Calculated properties

At the PET-OMat-S (machine-learned potential) level, Cr2Fe4CoRu (P-4m2, No. 115) (1 + 1 superlattice) shows a bulk modulus of 89 GPa. In the lab, NiO (bunsenite, Fm-3m) shows a bulk modulus of 195 GPa (adiabatic, compression data refitted with Birch-Murnaghan equation). At the DFT-PBEsol level, NiO (P42/mmc, No. 131) shows a bulk modulus of 211 GPa.